Simulation summary

ditungsten carbide (W$_{2}$C) (space group P-31m), bound Cl–vacancy pair, with the vacancy on the W site,, Cl coordinated by 3 W and 5 C, host C displaced from the lattice sites / r2SCAN (remark: not checked against measurements) / binding energy of interstitial Cl to the vacancy (positive if they attract, without zero-point energy) 3.81 eV / binding energy of interstitial Cl to the vacancy (positive if they attract, with zero-point energy) 3.79 eV
TiSi2 (space group Cmcm), Cl trapped at a vacancy of Si, the lowest of the inequivalent Si sites, Cl next to 4 Ti and 8 Si / r2SCAN+rVV10 on rescaled r2SCAN geometries (remark: not checked against measurements; includes the vacancy's move to another kind of site) / binding energy of interstitial Cl to the vacancy (positive if they attract, without zero-point energy) 4.52 eV / binding energy of interstitial Cl to the vacancy (positive if they attract, with zero-point energy from r2SCAN) 4.56 eV